| crystal | space group | case | functional | result |
|---|---|---|---|---|
| clean (110) surface of GaAs | - | surface As atom (bonded to 3 Ga, and to Zr of the adsorbate; 0.2 Å below the adsorbate-free surface's top heavy atom; one of 2 alike) beside intact adsorbed ZrCl4, adsorbed at a surface density of 0.74 × 10¹⁴ per cm² | r2SCAN on r2SCAN+rVV10 geometries | Bader charge of As (ground state) -0.79 e; Bader charge of As (with the core hole, counting its charge) -0.81 e |
| zinc-blende CdTe | F-43m | As on Te's site next to As on Te's site, charge +2, atom: As with 1 As at 2.45 Å and 3 Cd at 2.58 to 2.68 Å, part of the defect | DFT-r2SCAN | Bader charge of As (ground state) -0.47 e |
| CuAu-I ordered InGaAs2 | P-4m2 | Si on In's site next to a vacancy of In, In and Ga in alternate (001) planes (the real alloy is mostly random), charge -2, atom: As with 2 Ga at 2.45 Å and 1 In at 2.61 Å, 2.2 Å from the defect | DFT-r2SCAN | Bader charge of As (ground state) -0.54 e; change in the Bader charge of As (from the perfect crystal) 0.15 e |